First-principles data

BEEF-vdW on rescaled rev-vdW-DF2 geometries run on Ti_Co in CoSi(100) (Co/Si-terminated, site depth 3.0 Å) (remark: the same calculation in rev-vdW-DF2 missed its lab check on pure metals) finished: segregation energy (from the like site 4.3 Å deep, negative if this site is favored) = -0.49 eV
a collision-limit estimate on ωB97M-V//PBE0-D3(BJ) run on gas-phase reaction SnH3I → SnH3 + I (remark: not checked against measurements) finished: log10 of an upper bound on the high-pressure rate constant in s⁻¹ (200 °C) = -12.5, log10 of an upper bound on the high-pressure rate constant in s⁻¹ (300 °C) = -7.5, log10 of an upper bound on the high-pressure rate constant in s⁻¹ (400 °C) = -4.0
r2SCAN+rVV10 run on unsupported 8-cation-layer (101) slab cleaved from ferroelectric o-ZrO2 (Pca21), polar axis c, with 1 × (3 O replaced by 2 N) on each face per 37 Å² cell, faces named by its polarization as cut (remark: not checked against measurements; the film left that phase as it relaxed, and what it became depends on the search) finished: mean bond length of N bound to 3 cations (at the polarization's positive face) = 2.14 Å, mean Bader charge of N bound to 3 cations (at the polarization's positive face) = -1.77 e, mean bond length of O bound to 3 cations (at the polarization's positive face) = 2.12 Å, mean Bader charge of O bound to 3 cations (at the polarization's positive face) = -1.32 e
r²SCAN run on Si (Fd-3m), interstitial Co at the 30° Shockley partial, Burgers vector 1/6⟨112⟩, line along ⟨110⟩, glide plane (111), core structure: glide set, with its core atoms paired along the line, one defect per 15.4 Å of line finished: distance from Co to its nearest atom (in the bulk, charge +1) = 2.41 Å, Löwdin charge of Co (in the bulk, charge +1) = 0.77 e, Hirshfeld moment of Co (in the bulk, charge +1) = 1.61 μB
r2SCAN+rVV10 run on zinc and niobium co-doped zinc blende GaN, 25 at.% Zn and 12.5 at.% Nb on the cation sublattice, σ = 0, single SQS configuration, Ga30Zn12Nb6N48 (remark: the same calculation in HSE06 missed its lab check) finished: calculated band gap (counting any defect levels) = 1.15 eV
PBEsol on HSE06 geometries run on α-quartz SiO2 (P3_221, #154), complex of a F substitutional on O and a Sn substitutional on Si, charge 0, spin 1/2, about C1 symmetry, nucleus: O with 1 Si at 1.59 Å and 1 Sn at 1.97 Å, 1.97 Å from the atom with the most spin finished: isotropic ¹⁷O hyperfine coupling a = -45.6 MHz, axial ¹⁷O hyperfine coupling b (A∥ = a + 2b) = -17.0 MHz, quadrupole coupling eQVzz/h of ¹⁷O = -4.70 MHz, net spin on the atom (in its Voronoi cell) = 0.104 electrons
r²SCAN run on amorphous GaZnO_x (Ga/Zn = 1/1), O atom (bonded to 2 Ga and 1 Zn; to 2 Ga and 2 Zn without the defect; 3.19 Å from the defect) at interstitial H (charge -1; as a hydroxyl; nearest metals Ga at 2.5 Å, Ga at 2.5 Å, Zn at 2.5 Å, Zn at 2.6 Å and Zn at 2.8 Å) (remark: such values missed their lab check; a learned potential made the glass; metals trap two of the electrons, and in HSE06 such forms are almost never as stable as charge +1) finished: quadrupole coupling C_Q of ¹⁷O = 4.68 MHz, field-gradient asymmetry η = 0.89
PBE0-D3(BJ) on r2SCAN+rVV10 geometries run on amorphous SiO2 network averaging 1/6 OH group per Si atom (model stoichiometry Si36O75H6), reaction Si-OH + H2 → Si-H + H2O of one molecule with one Si-OH bond, at a 1.61 Å scissile bond chosen as representative, where the attacked silicon has 4 O ligands and the leaving oxygen binds 1 H and 1 Si at 127° to the bond (remark: not checked against measurements; the glass is a bond-switching model) finished: energy of the molecule beside the bond before it reacts (relative to the free gas and the empty glass) = -0.14 eV
LAK + Landauer transport run on fcc Ir(111)/H (12.1 atoms/nm²)/fcc Ir(111) interface, sequence from the lowest layer up, close-packed rows parallel, top and bottom leads aligned (remark: the same calculation in r2SCAN missed its lab check on sharp joins of pure metals; an idealized interface) finished: specific resistance = 0.300 fΩ m², mean electron reflection probability = 35.8 %, Landauer conductance per area = 1.194 ×10¹⁵ S/m²
r2SCAN ΔSCF run on β-Si3N4, complex of a B substitutional on Si and an O interstitial defect, charge -1, atom: B with 4 N at 1.57 to 1.65 Å, part of the defect (remark: such values missed their lab check, which had only other elements) finished: core-level B 1s binding-energy shift (relative to B on Si's site at charge -1) = 0.04 eV, initial-state part of the B 1s shift (relative to B on Si's site at charge -1) = 0.05 eV, final-state (screening) part of the B 1s shift (relative to B on Si's site at charge -1) = -0.01 eV
r²SCAN run on amorphous In-Ga-Zn oxide (In:Ga:Zn = 1:3:6), In atom (neighbours O at 2.07, 2.11, 2.20, 2.21, 2.26 and 2.32 Å; nearest metal Ga at 2.94 Å; 3.72 Å from the defect) at an O vacancy (charge +1; the missing O was bonded to 2 Ga and 1 Zn; nearest metals Ga at 1.5 Å, Ga at 1.6 Å, Zn at 3.0 Å, Zn at 3.1 Å and Zn at 3.5 Å) (remark: a learned potential made the glass; this form is never the stable one in HSE06) finished: net s spin on the atom (in its PAW sphere) = 0.002 electrons, net p spin on the atom (in its PAW sphere) = 0.001 electrons, net d spin on the atom (in its PAW sphere) = 0.000 electrons
scalar-relativistic r2SCAN run on isolated neutral In–Xe atom pair, lowest-energy state found, μ > 0 for Xe(δ+) polarity finished: dipole moment (1.4 Å apart) = 4.48 D, dipole moment (1.5 Å apart) = 4.70 D, dipole moment (1.6 Å apart) = 4.85 D, dipole moment (1.8 Å apart) = 4.93 D, dipole moment (2 Å apart) = 4.70 D, dipole moment (2.2 Å apart) = 4.22 D
PBE0-D3(BJ) on r2SCAN+rVV10 geometries run on amorphous Al2SiO5, reaction Si-O + H2O → Si-OH + H-O of one molecule with one Si-O bond, at one 1.61 Å bond picked for a low product, with the attacked Si bonded to 4 O, and the leaving O to 1 Si and 1 Al at an angle of 113° to the bond (remark: a learned potential made the glass; the highest of 2 saddles; a higher saddle may lie on the way) finished: calculated gap of the cell at Γ (at the transition state) = 6.53 eV
r²SCAN run on amorphous InGaO_x (In/Ga = 1/2), O atom (bonded to 1 In and 2 Ga; 3.94 Å from the defect) at an O vacancy holding one H (charge -1; as H on metal; the missing O was bonded to 1 In and 3 Ga; nearest metals In at 2.0 Å, Ga at 2.1 Å, Ga at 2.2 Å, Ga at 2.4 Å and Ga at 3.2 Å) (remark: not checked against measurements; a learned potential made the glass; metals trap two of the electrons, and in HSE06 such forms are almost never as stable as charge +1; without the cell's charged background, about 0.2 eV higher per unit of positive charge; with the core hole its sign may differ) finished: initial-state O 1s binding-energy shift (relative to its element's mean in the defect-free film) = -0.12 eV, initial-state O 1s binding-energy shift (relative to the same atom without the defect) = -0.03 eV
r2SCAN-D4/SMD//B3LYP-D4 run on aqueous cleavage of the As-O bond of As(OH)2-OAs(OH)2 (a cluster model of the native oxide of a III-V compound of As) by OH⁻, 3 additional explicit water molecules, 1 M etchant, associative mechanism (remark: this method missed its lab check; the change with temperature is unreliable) finished: log10 of the Eyring rate per bond in s⁻¹ (80 °C, 1 mol/L of etchant) = 4.4
transition-state theory on rev-vdW-DF2//r2SCAN+rVV10 run on bare TiN(100) slab, reaction [C6H6N]* + Ru(PhEt)(Et-chd) → [C6H6N]Ru(PhEt)* + Et-chd (Ru(PhEt)(Et-chd) = (1-ethyl-1,4-cyclohexadiene)(ethylbenzene)ruthenium) at a full inhibitor layer of aniline (bound by aniline → C6H6N* + ½ H2; 4.5 per nm²), 10 Pa gas pressure, 1.78 nm² cell (remark: not checked against measurements; from a constrained structure, not a true saddle; its electronic state is in doubt; with estimated vibrations) finished: log10 of the rate constant of the reaction from the adsorbed state in s⁻¹ (250 °C) = -48.5